{"compound": "MoO(CH3)Cl3* + H* → MoOCl3* + CH4* on Mo(321)", "method": "optB88-vdW//rev-vdW-DF2", "remark": "the same calculation in rev-vdW-DF2 missed its lab check; only an estimate, as no saddle converged; further bonds break past the saddle", "E_a relative to separately adsorbed reactants [eV]": 0.88}
{"compound": "CH3C(CH)CH2* + O* → CH2C(CH)CH2* + OH* on Ru(10-15)", "method": "rev-vdW-DF2", "remark": "this method missed its lab check", "E_a relative to separately adsorbed reactants [eV]": 1.47}